Calculated properties

Q: What does GGA-PBEsol give for ScHf₂NbO₈ (space group I4̄)?
A: The elastic tensor component C13 is 84.57 GPa, the elastic tensor component C33 is 311.4 GPa, the elastic tensor component C44 is 22.11 GPa, the Poisson's ratio (Voigt–Reuss–Hill average) is 0.393, the longitudinal wave velocity of the polycrystalline aggregate is 5.564 km s⁻¹ and the isotropic aggregate V_S is 2.339 km s⁻¹.

Task: estimate the GGA-PBEsol result for BaSrGa₂ (space group P4/mmm).
Answer: elastic tensor component C13 23.41 GPa, elastic tensor component C33 49.02 GPa, elastic tensor component C44 25.76 GPa, Drude plasma energy ħω_p averaged over directions 4.417 eV, basal-plane Drude plasma energy ħω_p 4.819 eV and intraband plasma frequency ω_p (E ∥ c) 3.479 eV

Q: What does BLYP+D3(BJ) give for Ba₂MgS₂Br₂ (space group I4/mmm)?
A: The elastic tensor component C13 is 20.37 GPa, the elastic tensor component C33 is 73.21 GPa, the elastic tensor component C44 is 9.23 GPa, the Poisson's ratio (Voigt–Reuss–Hill average) is 0.303, the longitudinal wave velocity of the polycrystalline aggregate is 3.936 km s⁻¹ and the isotropic aggregate V_S is 2.093 km s⁻¹.

Q: What does GGA-PBEsol give for BaCo₂Sb₂ (space group I4/mmm)?
A: The elastic tensor component C13 is 51.75 GPa, the elastic tensor component C33 is 64.48 GPa, the elastic tensor component C44 is 36.08 GPa, the largest atomic spin magnetic moment is 0.855 Bohr magnetons, the Poisson's ratio (Voigt–Reuss–Hill average) is 0.290 and the longitudinal wave velocity of the polycrystalline aggregate is 3.772 km s⁻¹.

Q: What does GGA-PBEsol give for NbNi₂Cu (space group I4/mmm)?
A: The elastic tensor component C13 is 185.2 GPa, the elastic tensor component C33 is 288.4 GPa, the elastic tensor component C44 is 106.9 GPa, the Drude plasma energy ħω_p averaged over directions is 2.932 eV, the basal-plane Drude plasma energy ħω_p is 3.167 eV and the intraband plasma frequency ω_p (E ∥ c) is 2.395 eV.

Task: estimate the GGA-PBEsol result for PdCd₂ (space group P3̄m1).
Answer: elastic tensor component C13 70.48 GPa, elastic tensor component C33 147.4 GPa, elastic tensor component C44 17.28 GPa, Poisson's ratio (Voigt–Reuss–Hill average) 0.399, longitudinal wave velocity of the polycrystalline aggregate 3.369 km s⁻¹ and isotropic aggregate V_S 1.379 km s⁻¹

Q: What does GGA-PBEsol give for Mg₂PbS₃ (space group P3̄m1)?
A: The elastic tensor component C13 is 48.08 GPa, the elastic tensor component C33 is 129.9 GPa, the elastic tensor component C44 is 48.77 GPa, the Poisson's ratio (Voigt–Reuss–Hill average) is 0.258, the longitudinal wave velocity of the polycrystalline aggregate is 5.078 km s⁻¹ and the isotropic aggregate V_S is 2.899 km s⁻¹.

Task: estimate the GGA-PBEsol result for MgTaIr2 (space group P4/mmm).
Answer: elastic tensor component C13 133.7 GPa, elastic tensor component C33 213.5 GPa, elastic tensor component C44 112.3 GPa, Drude plasma energy ħω_p averaged over directions 6.530 eV, basal-plane Drude plasma energy ħω_p 5.833 eV and intraband plasma frequency ω_p (E ∥ c) 7.737 eV

Q: What does HSE give for ZrTa (space group P4/nmm)?
A: The elastic tensor component C13 is 94.81 GPa, the elastic tensor component C33 is 165.0 GPa, the elastic tensor component C44 is 59.75 GPa, the Poisson's ratio (Voigt–Reuss–Hill average) is 0.305, the longitudinal wave velocity of the polycrystalline aggregate is 4.246 km s⁻¹ and the isotropic aggregate V_S is 2.247 km s⁻¹.

Q: What does GGA-PBEsol give for CsLi₂Sb (space group R3̄m)?
A: The elastic tensor component C13 is 1.27 GPa, the elastic tensor component C33 is 30.23 GPa, the elastic tensor component C44 is 4.89 GPa, the Poisson's ratio (Voigt–Reuss–Hill average) is 0.213, the longitudinal wave velocity of the polycrystalline aggregate is 3.067 km s⁻¹ and the isotropic aggregate V_S is 1.851 km s⁻¹.

Task: estimate the r²SCAN result for SrMg₂SbBi (space group P3m1).
Answer: elastic tensor component C13 20.32 GPa, elastic tensor component C33 69.78 GPa, elastic tensor component C44 28.81 GPa, Poisson's ratio (Voigt–Reuss–Hill average) 0.218, longitudinal wave velocity of the polycrystalline aggregate 3.906 km s⁻¹ and isotropic aggregate V_S 2.345 km s⁻¹

Task: estimate the HSE result for BaZn2Si (space group R-3m).
Answer: elastic tensor component C13 24.23 GPa, elastic tensor component C33 60.05 GPa, elastic tensor component C44 22.85 GPa, Poisson's ratio (Voigt–Reuss–Hill average) 0.310, longitudinal wave velocity of the polycrystalline aggregate 3.631 km s⁻¹ and isotropic aggregate V_S 1.905 km s⁻¹